DFT results

At the r2SCAN+rVV10 with HSE06 band edges level, SrTiN$_2$(001) with a Nb(110) overlayer (remark: this method failed a lab check: a barrier's change between two metals on one substrate) shows a barrier height Φ$_{Bn}$ of -0.06 eV and a barrier height Φ$_{Bp}$ of 1.98 eV.
At the r2SCAN+rVV10 level, PdCoO$_2$(01$\bar{1}$2) (delafossite structure) with a Mo(110) overlayer shows a vertical distance across the interface of 1.68 Å.